ordered Ga$_{0.25}$Al$_{0.75}$N in #9, neutral aluminum vacancy ($\mathrm{V_{Al}}$) (site 2 of 3), 32-atom supercell; r2SCAN+D4; total spin moment per cell 3 Bohr magnetons; largest local spin magnetic moment μ$_{spin}$ 0.620 Bohr magnetons